monoclinic ZrO2, zirconium interstitial, charge -1, spin 1/2, about C1 symmetry, nucleus: Zr with 7 O at 2.14 to 2.31 Å and 1 Zr at 2.67 Å, with the most spin | PBEsol on HSE06 geometries (remark: hardly checked against measurements for such a metal; the orbital term is left out, and may be large; the isotropic part lacks core polarization) | ⁹¹Zr dipolar hyperfine term T (A∥ = a_iso + 2T): -11.8 MHz